We ran DFT-r2SCAN on an H at an O vacancy site in amorphous In Ga oxide with In and Ga in the atomic ratio 1:5 (Ga-bound H in charge state 0, bond length 1.58 Å, min. H···O separation 2.46 Å) (remark: a learned potential made the glass) and found that its Bader charge of H is -0.42 e.
We ran DFT-r2SCAN on one H atom captured in an O vacancy in a-InGaZnO_x (In:Ga:Zn = 4:1:1) (one H–Zn bond (1.59 Å) and one H–In bond (1.86 Å), first O neighbour of H at 2.27 Å, defect in the 0 charge state) (remark: a learned potential made the glass) and found that its Bader charge of H is -0.35 e.
When H_i defect in amorphous In-Ga-Zn oxide, cation ratio In:Ga:Zn = 3:1:2 (one H–Zn bond (1.92 Å) and one H–In bond (1.97 Å), first O neighbour of H at 2.37 Å, defect in the 0 charge state) is calculated with DFT-r2SCAN (remark: a learned potential made the glass), the Bader charge of H is -0.22 e.
We ran DFT-r2SCAN on hydrogen trapped by the silicon vacancy in Ni₃Si (trinickel silicide) (Pm-3m) (nearest neighbors of H: 3 Ni) and found that its Bader charge of H is -0.17 e and its Bader volume of H is 3.8 Å³.